Calculated properties

Compound & Space group & Method & Result \\
\hline
Tl2GaPuBr6 & P21/c & r2SCAN+U & Tl 6s electron count per atom (filled states) 2.0; band center ε_6s − E_VBM of occupied Tl states -4.02 eV; Tl 6p electron count per atom (filled states) 0.7; Ga 4s electron count per atom (filled states) 1.9; band center ε_4s − E_VBM of occupied Ga states -3.13 eV; Ga 4p electron count per atom (filled states) 0.9 \\
VPa3Ba4O12 & No. 229 & r2SCAN & Ba 5p electron count per atom (filled states) 5.9; centre of gravity of the occupied Ba 5p states with respect to the Fermi energy -15.22 eV; Pa 6d electron count per atom (filled states) 1.6; centre of gravity of the occupied Pa 6d states with respect to the Fermi energy -6.63 eV; Pa 5f electron count per atom (filled states) 1.8; centre of gravity of the occupied Pa 5f states with respect to the Fermi energy -4.25 eV \\
Ga2Sc3 & No. 140 & r2SCAN & Sc 3d electron count per atom (filled states) 1.8; centre of gravity of the occupied Sc 3d states with respect to the Fermi energy -1.37 eV; Ga 4s electron count per atom (filled states) 1.2; centre of gravity of the occupied Ga 4s states with respect to the Fermi energy -6.33 eV; Ga 4p electron count per atom (filled states) 2.8; centre of gravity of the occupied Ga 4p states with respect to the Fermi energy -1.79 eV \\
Pt5Rh3 & No. 123 & r2SCAN & Rh 4d electron count per atom (filled states) 8.1; centre of gravity of the occupied Rh 4d states with respect to the Fermi energy -2.90 eV; Pt 5d electron count per atom (filled states) 8.9; centre of gravity of the occupied Pt 5d states with respect to the Fermi energy -3.62 eV \\
GaRhCrTi & No. 216 & r2SCAN & Ga 4s electron count per atom (filled states) 1.2; centre of gravity of the occupied Ga 4s states with respect to the Fermi energy -7.92 eV; Ga 4p electron count per atom (filled states) 2.6; centre of gravity of the occupied Ga 4p states with respect to the Fermi energy -3.76 eV \\
ZnPtPdFe & No. 119 & r2SCAN & Zn 3d electron count per atom (filled states) 10; centre of gravity of the occupied Zn 3d states with respect to the Fermi energy -7.63 eV \\
Nb3SeBr7 & No. 156 & r2SCAN+rVV10 & Nb 4d electron count per atom (filled states) 4.0; band center ε_4d − E_VBM of occupied Nb states -2.47 eV; Se 4p electron count per atom (filled states) 4.2; band center ε_4p − E_VBM of occupied Se states -2.75 eV; Br 4p electron count per atom (filled states) 5.2; band center ε_4p − E_VBM of occupied Br states -3.56 eV \\
HgCuCsCl4 & No. 11 & r2SCAN+rVV10 & Cs 5p electron count per atom (filled states) 6.0; band center ε_5p − E_VBM of occupied Cs states -7.10 eV; Cu 3d electron count per atom (filled states) 9.6; band center ε_3d − E_VBM of occupied Cu states -1.15 eV; Hg 5d electron count per atom (filled states) 10; band center ε_5d − E_VBM of occupied Hg states -6.15 eV \\
Pd2VTe6 & C2/m & r2SCAN+rVV10 & Pd 4d electron count per atom (filled states) 9.1; centre of gravity of the occupied Pd 4d states with respect to the Fermi energy -3.90 eV; V 3d electron count per atom (filled states) 3.8; centre of gravity of the occupied V 3d states with respect to the Fermi energy -1.48 eV; Te 5s electron count per atom (filled states) 1.9; centre of gravity of the occupied Te 5s states with respect to the Fermi energy -11.45 eV \\
La3SbSe6 & Cmc21 & r2SCAN+rVV10 & La 5d electron count per atom (filled states) 1.8; La 4f electron count per atom (filled states) 0.2; band center ε_4f − E_VBM of occupied La states -1.33 eV; Sb 5s electron count per atom (filled states) 1.9; band center ε_5s − E_VBM of occupied Sb states -8.36 eV; Sb 5p electron count per atom (filled states) 2.4 \\
NiSrAs2 & No. 63 & r2SCAN & Ni 3d electron count per atom (filled states) 8.9; centre of gravity of the occupied Ni 3d states with respect to the Fermi energy -2.07 eV; As 4s electron count per atom (filled states) 1.8; centre of gravity of the occupied As 4s states with respect to the Fermi energy -11.24 eV; As 4p electron count per atom (filled states) 3.9; centre of gravity of the occupied As 4p states with respect to the Fermi energy -3.47 eV \\
HgCs2Te2 & No. 139 & r2SCAN+rVV10 & Te 5p electron count per atom (filled states) 5.1; band center ε_5p − E_VBM of occupied Te states -0.94 eV \\
LaPtAuGa2 & P4/nmm & r2SCAN & La 5d electron count per atom (filled states) 2.0; centre of gravity of the occupied La 5d states with respect to the Fermi energy -2.70 eV; La 4f electron count per atom (filled states) 0.2; centre of gravity of the occupied La 4f states with respect to the Fermi energy -2.05 eV; Pt 5d electron count per atom (filled states) 9.0; centre of gravity of the occupied Pt 5d states with respect to the Fermi energy -3.54 eV \\
K2TlZn2F7 & I4/mmm & r2SCAN & K 3p electron count per atom (filled states) 6.0; band center ε_3p − E_VBM of occupied K states -11.18 eV; Tl 6s electron count per atom (filled states) 1.9; band center ε_6s − E_VBM of occupied Tl states -1.84 eV; Tl 6p electron count per atom (filled states) 0.5; band center ε_6p − E_VBM of occupied Tl states -3.51 eV \\
RuVTa2 & No. 123 & r2SCAN & Ta 5d electron count per atom (filled states) 3.9; centre of gravity of the occupied Ta 5d states with respect to the Fermi energy -2.54 eV; V 3d electron count per atom (filled states) 4.0; centre of gravity of the occupied V 3d states with respect to the Fermi energy -1.46 eV; Ru 4d electron count per atom (filled states) 7.3; centre of gravity of the occupied Ru 4d states with respect to the Fermi energy -3.26 eV \\
CaCoIrAs2 & I-4m2 & r2SCAN & Co 3d electron count per atom (filled states) 7.9; centre of gravity of the occupied Co 3d states with respect to the Fermi energy -2.23 eV; Ir 5d electron count per atom (filled states) 8.1; centre of gravity of the occupied Ir 5d states with respect to the Fermi energy -3.49 eV; As 4s electron count per atom (filled states) 1.7; centre of gravity of the occupied As 4s states with respect to the Fermi energy -12.39 eV \\
RhZrP & No. 62 & r2SCAN & Zr 4d electron count per atom (filled states) 3.1; centre of gravity of the occupied Zr 4d states with respect to the Fermi energy -2.96 eV; Rh 4d electron count per atom (filled states) 8.3; centre of gravity of the occupied Rh 4d states with respect to the Fermi energy -3.20 eV; P 3p electron count per atom (filled states) 3.6; centre of gravity of the occupied P 3p states with respect to the Fermi energy -4.89 eV \\
K6Fe3Br14 & P1 & r2SCAN+U+rVV10 & K 3p electron count per atom (filled states) 6.0; band center ε_3p − E_VBM of occupied K states -12.67 eV; Fe 3d electron count per atom (filled states) 6.0; band center ε_3d − E_VBM of occupied Fe states -5.57 eV; Br 4p electron count per atom (filled states) 5.6; band center ε_4p − E_VBM of occupied Br states -2.13 eV \\
Al3Pd2Sc2 & No. 12 & r2SCAN & Sc 3d electron count per atom (filled states) 1.7; centre of gravity of the occupied Sc 3d states with respect to the Fermi energy -1.91 eV; Pd 4d electron count per atom (filled states) 9.3; centre of gravity of the occupied Pd 4d states with respect to the Fermi energy -4.09 eV; Al 3p electron count per atom (filled states) 2.4; centre of gravity of the occupied Al 3p states with respect to the Fermi energy -3.13 eV \\
BaRh2Zn3 & Cmcm & r2SCAN & Ba 5p electron count per atom (filled states) 6.0; centre of gravity of the occupied Ba 5p states with respect to the Fermi energy -13.78 eV; Rh 4d electron count per atom (filled states) 8.9; centre of gravity of the occupied Rh 4d states with respect to the Fermi energy -1.87 eV; Zn 3d electron count per atom (filled states) 10; centre of gravity of the occupied Zn 3d states with respect to the Fermi energy -7.04 eV \\
NaSb2F7·H2O & No. 14 & r2SCAN & H 1s electron count per atom (filled states) 0.3; band center ε_1s − E_VBM of occupied H states -6.79 eV; F 2p electron count per atom (filled states) 5.6; band center ε_2p − E_VBM of occupied F states -3.28 eV \\
Mg6Ag5In & Immm & r2SCAN & Ag 4d electron count per atom (filled states) 9.9; centre of gravity of the occupied Ag 4d states with respect to the Fermi energy -5.44 eV; In 5s electron count per atom (filled states) 1.6; centre of gravity of the occupied In 5s states with respect to the Fermi energy -5.92 eV; In 5p electron count per atom (filled states) 3.6; centre of gravity of the occupied In 5p states with respect to the Fermi energy -2.81 eV \\
Pd2Ni2Ti2ZrAs4 & No. 6 & r2SCAN & Zr 4d electron count per atom (filled states) 3.1; centre of gravity of the occupied Zr 4d states with respect to the Fermi energy -3.04 eV; Ti 3d electron count per atom (filled states) 2.9; centre of gravity of the occupied Ti 3d states with respect to the Fermi energy -2.23 eV; Ni 3d electron count per atom (filled states) 8.9; centre of gravity of the occupied Ni 3d states with respect to the Fermi energy -2.23 eV \\
CuFeMnGe2 & No. 51 & r2SCAN & Ge 4s electron count per atom (filled states) 1.5; centre of gravity of the occupied Ge 4s states with respect to the Fermi energy -9.35 eV; Ge 4p electron count per atom (filled states) 3.1; centre of gravity of the occupied Ge 4p states with respect to the Fermi energy -3.89 eV \\